Calculated properties

Compound	Space group	Theory	Calculated band gap [eV]
monoclinic Na2Mn3PuS6	C2/m	HSE06	1.12